Simulation summary

formula, system, functional, remark, "E_c (intrinsic, max. path slope, forward) [MV/cm]", "intrinsic coercive field from max. dE/dP along the path, backward switching [MV/cm]"
"B and Y co-doped wurtzite AlN (4.17% and 4.17% of cation sites, respectively)", "σ = 0, Al44B2Y2N48 SQS (one configuration), homogeneous P reversal, wurtzite → h-BN-like → inverted wurtzite", r²SCAN+rVV10, this method missed its lab check; real films switch at far lower fields, 32.6, 34.0